formula, symmetry, functional, remark, result, measured
tetragonal CuNa₂PS₄, "I-4, tetragonal", r2SCAN, -, ρ 2.666 g/cm3; mean NN distance 2.296 Å; lattice parameter a 6.403 Å; lattice parameter c 8.167 Å; avg. NN distance at the Na site (4 neighbors) 2.881 Å, -
trigonal AlIn₅N₃As₃, "P3m1, trigonal", r2SCAN, -, ρ 5.838 g/cm3; mean NN distance 2.296 Å; lattice parameter a 3.848 Å; lattice parameter c 19.25 Å; avg. NN distance at the N site (4 neighbors) 2.261 Å, -
cubic VTl₃Se₄, "I-43m, cubic", r2SCAN, -, ρ 6.794 g/cm3; mean NN distance 2.624 Å; lattice parameter a 7.825 Å; avg. NN distance (Se) 2.282 Å, -
orthorhombic Co₂NbB₄, "Immm, orthorhombic", r2SCAN, -, ρ 7.191 g/cm3; mean NN distance 1.930 Å; lattice parameter a 3.032 Å; lattice constant b 3.121 Å; lattice parameter c 12.40 Å; avg. NN distance at the Nb site (12 neighbors) 2.398 Å, -
orthorhombic CdBa₂S₃, "Immm, orthorhombic", r2SCAN, -, ρ 4.666 g/cm3; mean NN distance 2.921 Å; lattice parameter a 4.259 Å; lattice constant b 6.289 Å; lattice parameter c 12.84 Å; avg. NN distance at the Cd site (6 neighbors) 2.921 Å, -
monoclinic Zn₁₀PdNi, "C2/m, monoclinic", r2SCAN, -, ρ 8.416 g/cm3; mean NN distance 2.619 Å; lattice parameter a 7.639 Å; lattice constant b 7.381 Å; lattice parameter c 6.040 Å; interaxial angle β in the conventional cell 108.4 degrees, -
tetragonal AlGa₆LaN₈, "P-42m, tetragonal", r2SCAN, -, ρ 5.869 g/cm3; mean NN distance 1.969 Å; lattice parameter a 4.627 Å; lattice parameter c 9.203 Å; avg. NN distance at the La site (4 neighbors) 2.299 Å, -
In4Co, I4/mmm, r2SCAN, -, ρ 7.884 g/cm3; mean NN distance 2.695 Å; lattice parameter a 8.657 Å; lattice parameter c 2.913 Å; avg. NN distance at the In site (2 neighbors) 2.695 Å, -
LaCuS2, Pmma, r2SCAN, -, ρ 4.454 g/cm3; mean NN distance 2.532 Å; lattice parameter a 5.844 Å; lattice constant b 5.806 Å; lattice parameter c 5.858 Å; avg. NN distance at the Cu site (2 neighbors) 2.152 Å, "LaCuS2 (monoclinic, P21/c): density = 5.29 g/cm³ (single crystal, directly measured density)"
orthorhombic ScYO₃, "Imma, orthorhombic", r2SCAN, -, ρ 4.829 g/cm3; mean NN distance 2.109 Å; lattice parameter a 5.605 Å; lattice constant b 8.101 Å; lattice parameter c 5.509 Å; minimum nearest-neighbour distance for Sc 2.063 Å, "ScYO3 (perovskite, Pnma): density = 4.931 g/cm³ (from unit-cell volume)"
Pd6Ge2Si, P-62m, PBEsol, -, ρ 10.39 g/cm3; mean NN distance 2.487 Å; lattice parameter a 6.587 Å; lattice parameter c 3.451 Å; average Pd-site bond length (first coordination sphere) 2.771 Å, -
trigonal Nb₂SrPb₃O₉, "P-3m1, trigonal", HSE06, -, ρ 7.273 g/cm3; mean NN distance 2.106 Å; lattice parameter a 5.836 Å; lattice parameter c 8.043 Å; average Pb-site bond length (first coordination sphere) 2.826 Å, -
hexagonal AlNiAgHf, "P6₃mc, hexagonal", r2SCAN, -, ρ 9.559 g/cm3; mean NN distance 2.599 Å; lattice parameter a 4.241 Å; lattice parameter c 8.296 Å; avg. NN distance at the Ag site (11 neighbors) 2.762 Å, -
hexagonal AgPd, "P-6m2, hexagonal", r2SCAN, -, ρ 11.13 g/cm3; mean NN distance 2.816 Å; lattice parameter a 2.816 Å; lattice parameter c 4.653 Å; minimum nearest-neighbour distance for Pd 2.816 Å, -
rhombohedral NiZn, "R-3m, rhombohedral", r2SCAN, -, ρ 8.325 g/cm3; mean NN distance 2.443 Å; lattice parameter a 4.816 Å; lattice parameter c 11.09 Å; average Zn-site bond length (first coordination sphere) 2.722 Å, -
tetragonal ZnPdPt, "I4mm, tetragonal", r2SCAN, -, ρ 14.15 g/cm3; mean NN distance 2.610 Å; lattice parameter a 2.845 Å; lattice parameter c 10.64 Å; avg. NN distance at the Pd site (12 neighbors) 2.761 Å, -
CsNaK4I6, C2/m, PBEsol, -, ρ 3.433 g/cm3; mean NN distance 3.451 Å; lattice parameter a 25.71 Å; lattice constant b 4.954 Å; lattice parameter c 8.651 Å; interaxial angle β in the conventional cell 109.5 degrees, -
cubic Ga₄Ni₄NbTa₃, "P-43m, cubic", HSE06, -, ρ 10.33 g/cm3; mean NN distance 2.466 Å; lattice parameter a 5.696 Å; avg. distance from Ta to its 4 NNs 2.466 Å; avg. distance from Nb to its 4 NNs 2.467 Å, -
monoclinic SiGeC₃, "Cm, monoclinic", HSE06, -, ρ 4.436 g/cm3; mean NN distance 1.741 Å; lattice parameter a 15.67 Å; lattice constant b 3.051 Å; lattice parameter c 4.461 Å; interaxial angle β in the conventional cell 106.3 degrees, -
LiBaBi, P-6m2, PBEsol, -, ρ 6.044 g/cm3; mean NN distance 3.091 Å; lattice parameter a 4.847 Å; lattice parameter c 4.771 Å; avg. NN distance at the Bi site (3 neighbors) 2.798 Å, -
ScGaN2, P2/m, r2SCAN, -, ρ 5.679 g/cm3; mean NN distance 2.141 Å; lattice parameter a 5.324 Å; lattice constant b 3.098 Å; lattice parameter c 7.590 Å; interaxial angle β in the conventional cell 91.02 degrees, -
rocksalt GaSb, -, r2SCAN, -, ρ 6.718 g/cm3; mean NN distance 2.871 Å; lattice parameter a 5.742 Å; minimum nearest-neighbour distance for Ga 2.871 Å, "GaSb (zincblende, F-43m): density = 5610 kg/m³ (298 K)"
W2Co3Al, Cmmm, r2SCAN, "doubtful: a missing or small moment may come from starting with too little spin, or none", ρ 12.79 g/cm3; mean NN distance 2.431 Å; lattice parameter a 4.219 Å; lattice constant b 12.99 Å; lattice parameter c 2.706 Å; avg. NN distance at the W site (8 neighbors) 2.605 Å, -
CuAuIn4, P4/mmm, r2SCAN, -, ρ 8.939 g/cm3; mean NN distance 2.754 Å; avg. distance from Au to its 8 NNs 2.846 Å; avg. distance from Cu to its 8 NNs 2.736 Å, -